DFT results

wurtzite zinc monoxide, Li dopant on a Zn site adjacent to a N dopant on an O site, ground-state structure at each charge state q / DD-r²SCAN (remark: not checked against measurements) / lowest principal value of the elastic dipole (positive if it expands the crystal) (charge -1, Fermi level at the valence band top) -1.6 eV / middle principal value of the elastic dipole (positive if it expands the crystal) (charge -1, Fermi level at the valence band top) -0.3 eV / highest principal value of the elastic dipole (positive if it expands the crystal) (charge -1, Fermi level at the valence band top) -0.3 eV
4H-carborundum (P6₃mc), Cl dopant on a C site adjacent to a vacancy on the Si sublattice, ground-state structure at each charge state q / DD-r²SCAN (remark: the spin is unsure; not checked against measurements) / lowest principal value of the elastic dipole (positive if it expands the crystal) (charge +1, Fermi level at the valence band top) 8.6 eV / middle principal value of the elastic dipole (positive if it expands the crystal) (charge +1, Fermi level at the valence band top) 11.0 eV / highest principal value of the elastic dipole (positive if it expands the crystal) (charge +1, Fermi level at the valence band top) 13.9 eV
theta-aluminum(III) oxide, Hf dopant on an Al site adjacent to a N dopant on an O site, ground-state structure at each charge state q / HSE06 (remark: the supercell may bias an open shell's anisotropy; not checked against measurements) / lowest principal value of the elastic dipole (positive if it expands the crystal) (charge -1, Fermi level at the valence band top) 13.6 eV / middle principal value of the elastic dipole (positive if it expands the crystal) (charge -1, Fermi level at the valence band top) 19.5 eV / highest principal value of the elastic dipole (positive if it expands the crystal) (charge -1, Fermi level at the valence band top) 20.9 eV
HfO2 (Pca21), La on Hf's site next to Mg on Hf's site, in its lowest form at each charge / HSE06 (remark: not checked against measurements) / lowest principal value of the elastic dipole (positive if it expands the crystal) (charge -1, Fermi level at the valence band top) 9.3 eV / middle principal value of the elastic dipole (positive if it expands the crystal) (charge -1, Fermi level at the valence band top) 18.3 eV / highest principal value of the elastic dipole (positive if it expands the crystal) (charge -1, Fermi level at the valence band top) 22.3 eV